DFT results

compound; system; functional; remark; result
amorphous In-Ga-Zn-O (In:Ga:Zn = 1:2:1); "Ga atom (bonded to 4 O; 3.05 Å from the defect) at an O vacancy holding one H (charge +1; as H on metal; the missing O was bonded to 1 In and 2 Zn; nearest metals Zn at 1.9 Å, In at 1.9 Å, Zn at 1.9 Å, Ga at 3.5 Å and Ga at 3.7 Å)"; LAK on r²SCAN geometries; "such values missed their lab check; a learned potential made the glass; includes a lasting rearrangement of the glass; the sign means little, as η is near 1"; ⁷¹Ga quadrupolar coupling constant C_Q -20.2 MHz
cleavage of the Si–O bond by H3PO4 in water for the Si(OH)2F-OSi(OH)3 cluster model of SiO2; microsolvated by 4 extra waters, 1 mol/L etchant, associative route; ωB97M-V/SMD//B3LYP-D4; this method missed its lab check; "reactant-complex free energy at 25 °C, referenced to the free reactants 14.3 kJ mol⁻¹; G_rel of the Si–O bond-forming, H-transfer transition state TS1 (25 °C, zero at separated reactants) 30.9 kJ mol⁻¹; ΔG(INT1, adduct) at 25 °C relative to separated reactants 22.9 kJ mol⁻¹; free energy of the hydrogen-transfer transition state TS2 with respect to the isolated reactants at 25 °C 61.6 kJ mol⁻¹; ΔG of the second intermediate vs. separated reactants (adduct, 25 °C) 59.0 kJ mol⁻¹; TS3 free energy vs. free reactants (Si-O bond rupture, 25 °C) 59.4 kJ mol⁻¹"